Computed values

With r²SCAN, we obtain for Al2MoO5 (C2/c) (remark: the magnetic order is undecided) a net magnetization of 0.05 μB/atom. With r²SCAN, we obtain for orthorhombic Sr₄HfZrO₈ (Cmmm) a net magnetization of 0.00 μB/atom. With r²SCAN, we obtain for trigonal MnHfN₂ (P3m1) a net magnetization of 0.00 μB/atom. Calculations on trigonal SrMn₂PtTe₆ (P3̄m1) with r²SCAN yield a largest atom-resolved magnetic moment of 4.18 μB, a magnetisation μ0M of 0.00 T, a Fermi-level spin polarization magnitude of 0.00 % and a min(E_non-FM) − EFM of -10 meV per magnetic atom. With a learned potential, on a structure that the potential relaxed and DFT didn't, we obtain for orthorhombic IrPdInSb (Pmc2₁) a V_MLIP (MLIP-relaxed geometry, not DFT-relaxed) of 18.67 Å³/atom, a MLIP formation energy (MLIP-relaxed structure, no DFT relaxation) of -0.377 eV per atom and a MLIP energy above competing phases (MLIP-relaxed structure, no DFT relaxation) of 108 meV/atom. With r²SCAN, we obtain for monoclinic Pb₇C₂ (P2₁/m) a ΔHf of 0.10 eV per atom. With r²SCAN, we obtain for tetragonal LiCu₃Ga₄S₈ (P4̄) a net magnetization of 0.00 μB/atom. With r2SCAN+rVV10, we obtain for cubic HgGa₆SiAs₈ (F4̄3m) a cell volume per atom of 23.1 Å³/atom. Calculations on rhombohedral Y₃ScO₆ (R3) with r²SCAN yield a net magnetization of 0.00 μB/atom. Calculations on hexagonal Sc₃BSe₆ (P6₃/m) with r2SCAN+rVV10 yield a ΔHf of -1.39 eV per atom. Calculations on CrRuSbO6 (P42nm) with r2SCAN+U yield a modulus of rigidity (G) of 116 GPa and an E of 299 GPa. Calculations on La3MoAs5 (P21/c) with r2SCAN+rVV10 yield a volumetric mass density of 6.32 g/cm3, a decomposition energy ΔEd (compound minus competing phases) of 96 meV/atom, a cohesion energy of 5.00 eV per atom and a total density of states (TDOS) at EF of 0.26 per eV per atom.